Computed values

At the r2SCAN level, interstitial N at the metastable form of the coincidence interface of IrAl(110) with O-terminated α-quartz SiO2(0001) (interfacial solute density of one atom per 1.27 nm², 10:6 surface cells in coincidence at 0°, SiO$_2$ side strained by 1.4% and -0.6%) (remark: this method missed its lab check; an idealized interface, with no sites tried inside the SiO2; the partner has distorted; the clean interface may be only metastable; the host has moments that may be an artifact; the conductor would break within itself first; the fracture surfaces are metastable; the bare oxygen-rich face may have a lower form) shows a Rice-Wang change in the work of separation per solute atom (negative if embrittling) (solute on the IrAl fracture surface) of -0.63 eV. According to HISS + transition-state theory with a kT/h prefactor, the Si dangling bond with one Ge, one O and one Si neighbour near the interface of HfO$_2$/SiO$_2$ on (001)-oriented Si$_{0.5}$Ge$_{0.5}$ strained to Si (0.7 Å into the Si0.5Ge0.5 from interface 1, the upper (001) face of Si0.5Ge0.5 against SiO2, total charge 0, reaction: among the atoms of Si• + H2S, a step that breaks Ge-Si, Hf-S and S-H and forms Si-H and Si-S) (remark: one path at one site in one model; a more direct path may be much lower; not checked against measurements) has a log10 of the zero-point-corrected forward rate per second (at 125 °C) of -11.2, a log10 of the zero-point-corrected forward rate per second (at 400 °C) of -1.1, a log10 of the zero-point-corrected reverse rate per second (at 125 °C) of -8.9 and a log10 of the zero-point-corrected reverse rate per second (at 400 °C) of 0.2.